With r2SCAN+rVV10, we obtain for Si(NCO)4 adsorbed on amorphous SiO₂ film surface with an areal OH density of 4.1/nm² (lateral cell area: 1.45 nm²) (remark: one patch of a glass that a learned potential made; the reference surface relaxed to a lower form; the slab has a lower form) a shortest distance from the molecule's O to the surface's H of 1.94 angstrom and a net Bader charge of the adsorbed molecule of 0.00 e.